BaCaSn2O6 (Imm2) by rigid-ion Morse (force field) => volume 13.4 Å3/atom
CaFe2SiP (I4mm, #107) by r2SCAN+rVV10 => ΔH_f -0.53 eV per atom
Ba2MnTeO6 (Fm-3m) by WC (remark: not the ground state; doubtful: the gap is so narrow that the bands may be crossed or inverted) => calculated bandgap 0.05 eV
TaFeNiAl (F-43m, #216) by r2SCAN meta-GGA => net magnetic moment μ 0.50 μ_B/atom
Hg2Zn2SSe3 (R3m, #160) by MACE-MPA-0 (machine-learned potential) => volume 26.2 Å3/atom
B2NP (P-4m2) by r2SCAN meta-GGA => lowest zone-center optical phonon frequency (negative if imaginary) 269.8 cm^-1, average κ_L at 300 K 80.60 W/mK, κ_ph(300 K) perpendicular to the c axis 88.13 W/mK, lattice thermal conductivity parallel to c (300 K) 65.53 W/mK, directionally averaged lattice thermal conductivity at 300 K without isotope scattering 84.97 W/mK
ZrTi3S8 (R-3m, #166), pressure: 3 GPa by r2SCAN+rVV10 => volume 19.4 Å3/atom
RhBiSe (P213, #198) by evGW@r2SCAN => calculated bandgap 0.92 eV
CaCuF6 (R-3, #148), ε_biax = +1.6% in the (0001) plane by SevenNet-l3i5 (machine-learned potential) => lowest zone-center optical phonon frequency (negative if imaginary) 90.73 cm^-1
BaHfN2 (P4/nmm, #129) by PET-OMat-S (machine-learned potential) => average κ_L at 300 K 3.942 W/mK, κ_ph(300 K) perpendicular to the c axis 4.701 W/mK, lattice thermal conductivity parallel to c (300 K) 2.423 W/mK, directionally averaged lattice thermal conductivity at 300 K without isotope scattering 3.951 W/mK
PdPtAuCu2 (Cm) by HSE06 hybrid DFT => volume 14.4 Å3/atom
VZrCN (I41md, #109), fixed VNbCN cell by mBEEF => calculated bandgap 0.00 eV
CaLi2InS4 (I-42m) by r2SCAN meta-GGA => density of electronic states g(E) within roughly 0.2 eV on either side of the Fermi level 0.847 states/eV per atom
NaIBr2 (R-3m, #166) by DFT (PBEsol) (remark: doubtful) => total (electronic + ionic) dielectric constant 7.8
KRbGa2Te4 (I422, #97) by r2SCAN meta-GGA => ΔH_f -0.85 eV per atom
AuCuCoSn (P3m1, #156) by HSE06 hybrid DFT => volume 17.1 Å3/atom
Cu2Te2Se (R-3m, #166) by PET-MAD-S 1.6 (machine-learned potential) => shear modulus (VRH average) 7.24 GPa, Hill Young's modulus E_H 20.93 GPa, ν (Hill average) 0.445, polycrystalline longitudinal sound velocity 3.271 km/s, v_t (polycrystal) 1.028 km/s, Θ_D (elastic) 123.8 K
Ca6S5Se (C2/m, #12), uniaxial strain ∥ [100]: -2% by DFT (PBEsol) => lowest zone-center optical phonon frequency (negative if imaginary) 126.0 cm^-1, ε_∞ (isotropic average) 5.351, direction-averaged n(0) 2.313
NaRbTe (P-62m, #189) by DD-RSH-CAM => calculated bandgap 2.16 eV
HfTiSi2O8 (I-4m2, #119) by PET-OMat-S+D3(BJ) (machine-learned potential) => volume 10.3 Å3/atom
CuHg2As2O8 (P-1, #2) by DFT-LDA (remark: doubtful: it includes the strain energy of another functional's geometry) => ΔH_f -0.92 eV per atom
SrCaPtZn (F-43m, #216) by HSE06 hybrid DFT => ΔH_f -0.46 eV per atom
TiRh2Al3 (P4/mmm) by PET-OMat-S (machine-learned potential) => second-order elastic constant C44 105.8 GPa, ν (Hill average) 0.260, polycrystalline longitudinal sound velocity 6.365 km/s, v_t (polycrystal) 3.626 km/s, Θ_D (elastic) 492.1 K
Sc2O (Fddd) by HSE12 => calculated bandgap 0.00 eV